Computed values

Task: estimate the vdW-DF-C09 result for Na2Ge2Se5 [P21/c].
Answer: formation energy -0.59 eV per atom

Task: estimate the r²SCAN result for LiKRbSb [P-6m2].
Answer: formation energy -0.57 eV per atom

Q: What does WC give for Sn4Cd4SeSTe6 [P-1] (remark: doubtful: it includes the strain energy of another functional's geometry)?
A: The formation energy is -0.33 eV per atom.

Q: What does MACE-MPA-0 (machine-learned potential) give for TaLiO2 [P3m1] (P3m1-type order, 38% pairs of dissimilar atoms)?
A: The formation energy is -2.24 eV per atom.

Q: What does GGA-PBEsol give for ZrAu2Al [P63/mmc]?
A: The formation energy is -0.60 eV per atom.

Q: What does r²SCAN give for AlScMg2 [I4/mmm]?
A: The formation energy is -0.17 eV per atom.

Task: estimate the GGA-PBEsol result for Ga3Al3Pd4 [Pm] (Pm-type order, 61% pairs of dissimilar atoms).
Answer: formation energy -0.67 eV per atom

Q: What does GGA-PBEsol give for Ga2ZnO4 [Cmcm]?
A: The formation energy is -1.73 eV per atom.

Task: estimate the r²SCAN result for RhBaTeO6 [P312].
Answer: formation energy -1.66 eV per atom

Task: estimate the SCAN+rVV10 result for PtTiS2Se2 [P-3m1].
Answer: formation energy -1.01 eV per atom

Q: What does GGA-PBEsol give for In3Sc4N7 [I4/mmm] (I4/mmm-type order, 19% pairs of dissimilar atoms)?
A: The formation energy is -1.11 eV per atom.

Task: estimate the SCAN result for Cu2AgPS4 [I-42m] (remark: doubtful: it includes the strain energy of another functional's geometry).
Answer: formation energy -0.35 eV per atom

Q: What does PET-OMAD-S (machine-learned potential) give for Ti5ZnSi2 [I4/mmm]?
A: The formation energy is -0.39 eV per atom.

Q: What does rSCAN give for SrMgPt4Sn2 [R-3m] (remark: doubtful: it includes the strain energy of another functional's geometry)?
A: The formation energy is -0.73 eV per atom.

Task: estimate the r²SCAN+rVV10 result for Al4InYSc6N12 [Cm] (remark: doubtful: it includes the strain energy of another functional's geometry).
Answer: formation energy -1.62 eV per atom

Task: estimate the r²SCAN result for Zn3STe2 [P3m1].
Answer: formation energy -0.63 eV per atom

Q: What does r²SCAN+D3(BJ) give for C12H12N2S2 [P-1]?
A: The formation energy is -0.06 eV per atom.

Task: estimate the TPSS result for V3Cd2O8 [C2/m] (remark: doubtful: it includes the strain energy of another functional's geometry).
Answer: formation energy -1.98 eV per atom

Task: estimate the r²SCAN result for W13Ta3 [Amm2].
Answer: formation energy -0.07 eV per atom

Q: What does MACE-MPA-0 (machine-learned potential) give for delafossite CuSmO2?
A: The formation energy is -2.44 eV per atom.

Task: estimate the SevenNet-l3i5 (machine-learned potential) result for RuKO3 [R-3].
Answer: formation energy -1.21 eV per atom

Task: estimate the PET-OMat-S (machine-learned potential) result for Rh2NiGe3 [P-3m1].
Answer: formation energy -0.21 eV per atom

Q: What does LDA give for CoZnRbH6 [P312]?
A: The formation energy is -0.26 eV per atom.

Q: What does MACE-MPA-0 (machine-learned potential) give for Cu2SiSe2S [Cmc2_1]?
A: The formation energy is -0.32 eV per atom.